Calculated properties

According to ωB97M-V/SMD//B3LYP-D4 with no outer waters, aqueous [Si(C2H3O2)2(OH)2] (tetrahedral, singlet, ligand bound by 2 carboxyl O; ligand, in any protonation state: acetate) has a Wiberg bond order from Si to the ligand's carboxyl O of 0.64 and a Wiberg bond order from Si to hydroxide of 0.80.

At the ωB97M-V/SMD//B3LYP-D4 with no outer waters level, [Si(C6H4NO2)(OH)4]⁻(aq) (octahedral, singlet, ligand bound by 1 carboxyl O and 1 ring N; ligand, in any protonation state: picolinate) shows a Wiberg bond order from Si to the ligand's carboxyl O of 0.39, a Wiberg bond order from Si to the ligand's ring N of 0.32, a lowest Wiberg bond order from Si to hydroxide of 0.59 and a highest Wiberg bond order from Si to hydroxide of 0.60.

At the ωB97M-V/SMD//B3LYP-D4 with no outer waters level, [Si(C2H3O2)(OH)3] dissolved in water (tetrahedral, singlet, ligand bound by 1 carboxyl O; ligand, in any protonation state: acetate) shows a Wiberg bond order from Si to the ligand's carboxyl O of 0.61, a lowest Wiberg bond order from Si to hydroxide of 0.77 and a highest Wiberg bond order from Si to hydroxide of 0.78.